DFT results

Sr6SnPbNF (F-43m) by r²SCAN0 → computed direct gap Eg,dir 1.132 eV